First-principles data

Pb2NiWO6 (Fm-3m); DFT (PBEsol); volume: 12.3 Å³ per atom
YZnGaO4 (R3m), +1.6% biaxial strain in the (10-10) plane, other dimensions held; BLYP; mean electron mass: 0.35 electron masses